First-principles data

At the r2SCAN on r2SCAN+rVV10 geometries level, a C atom (bonded to 3 H and N; one of 2 alike) of intact adsorbed HNMe2 on adsorbate-free Ge(100) with buckled Ge-Ge dimers in a p(2×2) arrangement (coverage = 0.78/nm2) shows a C Bader charge (ground state) of 0.24 e, a Bader charge on C in the core-hole state, including the charge of the hole of -0.79 e and a Bader electron gain ΔN of the adsorbate in response to core ionization (overestimates the transferred charge) of 0.21. At the r2SCAN on r2SCAN+rVV10 geometries level, a C atom (bonded to 3 H and S) of intact adsorbed MeSH on clean, distorted cubic TaN(100) surface (coverage = 0.65/nm2) (remark: the thin slab distorts; the surface is metastable, as it has a lower form) shows a C Bader charge (ground state) of -0.09 e, a Bader charge on C in the core-hole state, including the charge of the hole of -1.14 e and a Bader electron gain ΔN of the adsorbate in response to core ionization (overestimates the transferred charge) of 0.77. According to r2SCAN on r2SCAN+rVV10 geometries, a C atom (bonded to H, N and C; one of 2 alike) of intact adsorbed pyridine on pristine bixbyite-type In2O3(111) (coverage = 0.56/nm2) has a C Bader charge (ground state) of 0.46 e and a max–min spread in initial-state C 1s chemical shifts among like atoms of 0.11 eV. At the r2SCAN on r2SCAN+rVV10 geometries level, a C atom (in C2H5; bonded to 2 H and C, and to 2 Cu of the surface) of the adsorbed product of the step ZnEt* → Zn* + Et* (earlier: ZnEt2 dissociates at its bond to Et) on bare Cu(111) (coverage 1.14 per nm²) (remark: the product may have lower forms) shows a C Bader charge (ground state) of -0.30 e, a Bader charge on C in the core-hole state, including the charge of the hole of -1.13 e and a Bader electron gain ΔN of the adsorbate in response to core ionization (overestimates the transferred charge) of 0.73. At the r2SCAN on r2SCAN+rVV10 geometries level, a C atom (in a molecule with no bond to the surface; bonded to 2 C and S) of intact adsorbed PhSH on H-covered Ru(0001) (θ = 1 ML, fcc sites) (coverage = 0.99/nm2) (remark: a charge-transfer final state, so the main line may lie higher) shows a Bader charge on C in the core-hole state, including the charge of the hole of -1.26 e and a Bader electron gain ΔN of the adsorbate in response to core ionization (overestimates the transferred charge) of 0.49. According to r2SCAN on r2SCAN+rVV10 geometries, a C atom (in C9H17N2O3Zr; bonded to H, 2 C and Zr; one of 5 alike) of the adsorbed product of the step O-Zr(C5H5)(NMe2)2* + O3 → O-Zr(C5H5)(NMe2)(NMeCH2-OOOH)* (earlier: ZrCp(NMe2)3 binds at O-H and loses NMe2 as HNMe2) on hydroxylated monoclinic ZrO2(-111), with 4.5 bridging OH per nm² (coverage 0.75 per nm²) (remark: the product may have lower forms) has a C Bader charge (ground state) of -0.17 e, a Bader charge on C in the core-hole state, including the charge of the hole of -1.29 e, a Bader electron gain ΔN of the adsorbate in response to core ionization (overestimates the transferred charge) of 0.20 and a max–min spread in initial-state C 1s chemical shifts among like atoms of 0.17 eV. At the r2SCAN on r2SCAN+rVV10 geometries level, a C atom (in C4H12NSi; bonded to 3 H and Si; one of 2 alike) of reacted SiMe2(NMe2)2 (split into C4H12NSi (on Ga and O) and C2H6N (on Ga)) on adsorbate-free β-Ga2O3(010) (coverage = 0.73/nm2) (remark: the surface is metastable, as it has a lower form; other products may be lower) shows a C Bader charge (ground state) of -0.73 e, a Bader charge on C in the core-hole state, including the charge of the hole of -1.42 e, a Bader electron gain ΔN of the adsorbate in response to core ionization (overestimates the transferred charge) of 0.15 and a max–min spread in initial-state C 1s chemical shifts among like atoms of 0.09 eV. According to r2SCAN on r2SCAN+rVV10 geometries, a C atom (in C2H5Zn; bonded to 2 H, C and Zn) of the adsorbed product of the step O-H* + ZnEt2 → O-ZnEt* + C2H6 on amorphous HfO2 with 6.7 OH groups/nm² (coverage = 0.84/nm2) (remark: one small patch, and a learned potential made the glass; the product may have lower forms) has a C Bader charge (ground state) of -0.30 e, a Bader charge on C in the core-hole state, including the charge of the hole of -1.15 e and a Bader electron gain ΔN of the adsorbate in response to core ionization (overestimates the transferred charge) of 0.18.